Calculated properties

- In2Se5 (C2, No. 5): TASK calculated band gap 2.10 eV
- SrAlSn (P-6m2, No. 187): r2SCAN bulk modulus 41 GPa
- HfB2O5 (Pbcn): r2SCAN net moment 0.00 μB per atom
- KBa3Ti2Nb2O12 (P-4m2, No. 115): r2SCAN bulk modulus 175 GPa
- LaBe2N2 (P4/mbm, No. 127): r2SCAN+rVV10 shear modulus 92 GPa, Young's modulus 227 GPa
- Cu2Nb4O11 (C2/c, No. 15): r2SCAN+U energy of formation -2.53 eV per atom
- AgCd2AsI2 (I-4m2, No. 119): r2SCAN net moment 0.00 μB per atom
- InC3Te (R-3m, No. 166): rev-vdW-DF2 volume 20.3 Å³ per atom
- Zr3Ag (Pm-3m, No. 221): r2SCAN+rVV10 net moment 0.00 μB per atom
- Sr2Fe3O3Se2 (Pbam, No. 55): Boltzmann equation in r2SCAN (remark: without scattering by spins) ratio of the lattice thermal conductivity in r2SCAN at 300 K in the best direction to that in the worst 2.7, lattice thermal conductivity in r2SCAN at 300 K in the worst direction 1.33 W/(m K), mean lattice thermal conductivity at 300 K by the Boltzmann equation in r2SCAN 2.33 W/(m K)
- Cs4NiPdSbP3 (Amm2, No. 38): DD-RSH-CAM with spin-orbit coupling calculated band gap 1.41 eV
- MgVO2 (P4mm, No. 99), temperature: 300: Boltzmann equation in r2SCAN+U mean width of the phonons, as a share of their frequency, in r2SCAN+U at 300 K 0.7 %
- Mg3VS4 (P-6m2, No. 187): r2SCAN+rVV10 (remark: without scattering by spins) lattice thermal conductivity along a at 300 K by the Boltzmann equation in r2SCAN 8.69 W/(m K), lattice thermal conductivity along b at 300 K by the Boltzmann equation in r2SCAN 8.69 W/(m K), lattice thermal conductivity along c at 300 K by the Boltzmann equation in r2SCAN 5.94 W/(m K), mean lattice thermal conductivity with one isotope of each element at 300 K by the Boltzmann equation in r2SCAN 8.03 W/(m K), lattice thermal conductivity in its best direction at 300 K by the Boltzmann equation in r2SCAN 8.69 W/(m K)
- Gd2MgBe2Si2O10 (P2_1/c, No. 14): r2SCAN (remark: the magnetic order is undecided) net moment 0.00 μB per atom
- Sr2EuMgSi2O8 (P-1, No. 2): r2SCAN (remark: the magnetic order is undecided) net moment 0.50 μB per atom
- TaWGe (P-62m): r2SCAN net moment 0.00 μB per atom
- AgPtAuO4 (P2/m, No. 10), temperature: 300: Boltzmann equation in the hybrid HSE06 mean lattice thermal conductivity at 300 K by the Boltzmann equation in HSE06 53.26 W/(m K), lattice thermal conductivity in HSE06 at 300 K in the worst direction 19.41 W/(m K), ratio of the lattice thermal conductivity in HSE06 at 300 K in the best direction to that in the worst 5.4, mean width of the phonons, as a share of their frequency, in HSE06 at 300 K 0.5 %, share of the lattice thermal conductivity that is tunnelling between modes at 300 K by the Boltzmann equation in HSE06 0.00 %
- CaAlTiN3 (Cc, No. 9), temperature: 300: Boltzmann equation in r2SCAN mean lattice thermal conductivity in r2SCAN at 300 K 16.2 W/(m K), lattice thermal conductivity in its worst direction at 300 K by the Boltzmann equation in r2SCAN 14.79 W/(m K), ratio of the best direction's lattice thermal conductivity to the worst's at 300 K by the Boltzmann equation in r2SCAN 1.23, mean width of the phonons, as a share of their frequency, at 300 K by the Boltzmann equation in r2SCAN 0.85 %, share of the lattice thermal conductivity that is tunnelling between modes at 300 K by the Boltzmann equation in r2SCAN 1.63 %
- RbMgAlP2 (P2/m, No. 10): HSE06 net moment 0.00 μB per atom
- germanium disulfide (GeS2) (P4_2/nmc, No. 137): r2SCAN+rVV10 density 3.42 g/cm³, energy above competing phases 26 meV/atom, cohesive energy 3.78 eV/atom [expt.: GeS2 (orthorhombic, Fdd2): density = 3.01 g/cm³ (298 K); GeS2 (phase not stated): cohesive energy = 3.63 eV per atom (heats of formation)]
- Li2PtAl3O6 (R-3m, No. 166), wavelength: 633, thickness: 10: PBEsol, from the optical spectrum plasma energy of the free electrons 3.00 eV
- Mg2NiO3 (P63/mmc): r2SCAN+U volume 9.3 Å³ per atom
- cubic YSn3: r2SCAN calculated band gap 0.00 eV
- Dy2MgGe2 (P4/mbm, No. 127): PBEsol resistivity at 300 K 40.6 μΩ cm
- Nb5TlPb2Te2 (P4/mmm, No. 123): rev-vdW-DF2 volume 23.6 Å³ per atom
- BiGaTe (R-3m): r2SCAN+rVV10 bulk modulus 24 GPa
- Sc4SbTe3 (Pm-3m): r2SCAN+rVV10 bulk modulus 71 GPa
- RbTlAl2O4 (Pbca): r2SCAN calculated band gap 3.35 eV
- gallium monoxide (GaO) (P6_3/mmc, No. 194): r2SCAN with independent particles and HSE06's gap, at long wavelengths long-wave birefringence by independent particles 0.000, long-wave refractive index by independent particles 2.16
- ZnPt3O7 (Pmn21): r2SCAN+U density 10.15 g/cm³, energy above competing phases 41 meV/atom
- Dy6BiO12 (R-3): r2SCAN with the gap of HSE06, with independent particles film's extinction coefficient k at 193 nm 0.07, film's refractive index n at 193 nm 2.13
- Sr3Cu2O5 (Immm): r2SCAN+U net moment 0.00 μB per atom